Computed values

Ni2CaSiAs in No. 107 by r2SCAN+rVV10 => enthalpy of formation -0.73 eV per atom
Ga3MgBa in No. 119 by r2SCAN+rVV10 => enthalpy of formation -0.46 eV per atom
Zr2GeC in No. 166 by LAK (remark: doubtful: it includes the strain energy of another functional's geometry) => enthalpy of formation -0.77 eV per atom
Cr4SeS7 in Cm by r2SCAN+rVV10 => enthalpy of formation -0.71 eV per atom
LiC2N2Br in C2/m by WC => enthalpy of formation 0.16 eV per atom
Ga2CuPd in No. 123 by r2SCAN meta-GGA => enthalpy of formation -0.28 eV per atom
AlAg6 in No. 12 by r2SCAN meta-GGA => enthalpy of formation -0.02 eV per atom
InFBrI in No. 160 by RPA@r2SCAN => enthalpy of formation -1.23 eV per atom